Computed values

compound  system  theory  remark  ΔEB(Zn 2p3/2) relative to the substrate line [eV]  initial-state contribution to the Zn 2p3/2 core-level shift relative to the substrate peak [eV]  Zn 2p3/2 XPS shift due to final-state effects, measured from the substrate's own peak [eV]
clean a-InGaZnO₄ slab  surface Zn atom (bonded to 3 O, and to N of the adsorbate; 1.5 Å below the adsorbate-free surface's top heavy atom) beside intact adsorbed Zr(NMe2)4, adsorbed at an areal density of 0.86/nm²  r²SCAN ΔSCF on r²SCAN+rVV10 geometries  its lab check passed, but had no case like this; one small patch, and a learned potential made the glass; partly dissociated, with a bond stretched by over 18%  0.29  0.45  -0.16